Calculated properties

Compound	System	Functional	Remark	E_TS − E_IS, with the reactants adsorbed separately as the initial state [eV]
elementary step CH2CHCH2* + O* → CH2CCH2* + OH* on Mo(321)	-	optB88-vdW//rev-vdW-DF2	the same calculation in rev-vdW-DF2 missed its lab check	1.74
the reaction NH* + O* → OH* + N* on Rh(111)	-	rev-vdW-DF2	this method missed its lab check	1.56
adsorbed NbCl2 + adsorbed H → adsorbed NbCl + adsorbed HCl on Si-terminated NbSi2(10-12)	-	optB88-vdW//rev-vdW-DF2	the same calculation in rev-vdW-DF2 missed its lab check; the surface itself rearranges	1.66
elementary step TiF4* + AlH3* → AlH3F* + TiF3* on the Al-terminated (110) surface of γ-TiAl	-	rev-vdW-DF2	this method missed its lab check	0.58
elementary step Si2H6* + Cl* → SiH3SiH2* + HCl* on C49-phase TiSi2(021) with Si termination (axis order a < c < b)	-	rev-vdW-DF2	this method missed its lab check; DFT didn't follow the whole path	0.90
reaction of adsorbed RuOF4 with adsorbed BH2 to form adsorbed RuOF3 and BH2F on Ru(0001)	-	rev-vdW-DF2	this method missed its lab check	0.61
the reaction MoO2Cl2* + SiH3* → MoO2Cl* + SiH3Cl* on Si-terminated Mo5Si3(110)	-	r²SCAN+rVV10//rev-vdW-DF2	the same calculation in rev-vdW-DF2 missed its lab check	1.46
the reaction H2O* + O* → 2 OH* on Al/Sc-terminated Al3Sc(111)	-	r²SCAN+rVV10//rev-vdW-DF2	the same calculation in rev-vdW-DF2 missed its lab check	0.52
surface reaction TiNBr2* + H* ⟶ TiNBr* + HBr* on the N/Ti-terminated TiN(100) slab	-	r²SCAN+rVV10//rev-vdW-DF2	the same calculation in rev-vdW-DF2 missed its lab check; freeing the products takes more than this barrier; only an estimate, as no saddle converged; a reactant or product has no intact minimum	2.42
the reaction CCHCH2CCCH2CH2CHO* + O* → CCHCH2CCCH2CH2CO* + OH* on Ir(211)	-	rev-vdW-DF2	this method missed its lab check	1.75
reaction NH3* + O* → NH2* + OH* on Ru/Si-terminated CsCl-type RuSi(110)	-	rev-vdW-DF2	this method missed its lab check	0.85
RuCl4* + AlH3* -> AlH3Cl* + RuCl3* on Al-terminated RuAl (100)	-	optB88-vdW//rev-vdW-DF2	the same calculation in rev-vdW-DF2 missed its lab check	0.62
reaction Ni(Me-amd)* + H* → Ni* + HMe-amd* on Ni-terminated δ-Ni2Si(100) (axes b < a < c)	HMe-amd: N,N'-dimethylacetamidine, Me-amd: N,N'-dimethylacetamidinate	optB88-vdW//rev-vdW-DF2	the same calculation in rev-vdW-DF2 missed its lab check; the saddle is only one stage's, and another may be higher; DFT didn't follow the whole path	0.74
reaction of adsorbed MoO2(NH)Cl2 with adsorbed H to produce adsorbed MoO2(NH)Cl and HCl on the Mo/N-terminated (001) surface of β-Mo2N	-	r²SCAN+rVV10//rev-vdW-DF2	the same calculation in rev-vdW-DF2 missed its lab check; only an estimate, as no saddle converged	2.08
Al(CH3CH(CH2)CH3)3 + CoCl2 → Al(CH3CH(CH2)CH3)3Cl + CoCl (all species adsorbed, CoAl(110), Al/Co termination)	-	optB88-vdW//rev-vdW-DF2	the same calculation in rev-vdW-DF2 missed its lab check; the program warned about an electronic state; only an estimate, as no saddle converged; the top lies below the separated reactants or products	-0.07
reaction Ni(Me-amd)* + H* → Ni* + HMe-amd* on Al/Ni-terminated NiAl(110)	HMe-amd: N,N'-dimethylacetamidine, Me-amd: N,N'-dimethylacetamidinate	rev-vdW-DF2	this method missed its lab check; the saddle is only one stage's, and another may be higher; DFT didn't follow the whole path	1.09
the reaction NH* + O* → OH* + N* on Al-terminated Al3Ta(110)	-	r²SCAN+rVV10//rev-vdW-DF2	the same calculation in rev-vdW-DF2 missed its lab check	1.23
elementary step CH3N(C)CH2C* + O* → CH3N(C)CHC* + OH* on Ni(111)	-	r²SCAN+rVV10//rev-vdW-DF2	the same calculation in rev-vdW-DF2 missed its lab check	0.94
reaction Ta(N(CH3)2)* + H* → Ta* + HN(CH3)2* on N-terminated ε-TaN(10-11)	-	rev-vdW-DF2	this method missed its lab check; the saddle is only one stage's, and another may be higher; DFT didn't follow the whole path	2.33
surface reaction Ni(CH2CHCH2)2* + H* ⟶ Ni(CH2CHCH2)* + CH3CHCH2* on the Ni/Si-terminated NiSi(111) slab	-	optB88-vdW//rev-vdW-DF2	the same calculation in rev-vdW-DF2 missed its lab check; a much lower path may exist	1.55
the reaction MoCl5* + Si* → MoCl4* + SiCl* on Si-terminated tetragonal MoSi2(112)	-	optB88-vdW//rev-vdW-DF2	the same calculation in rev-vdW-DF2 missed its lab check; the surface itself rearranges; a lower path, on which other bonds change too, may exist; further bonds break past the saddle	0.75
reaction of adsorbed RhCl(PF3)2 with adsorbed H to form adsorbed Rh(PF3)2 and HCl on silicon-terminated RhSi(011) (MnP-type structure with b < a < c)	-	optB88-vdW//rev-vdW-DF2	the same calculation in rev-vdW-DF2 missed its lab check	1.38